Simulation summary

Compound  Symmetry  Method  Remark  ω$_{max}$(Γ) [cm-1]
trigonal InBAlN$_3$  P3m1  PET-MAD-S 1.6 (machine-learned potential)  without LO-TO splitting  1210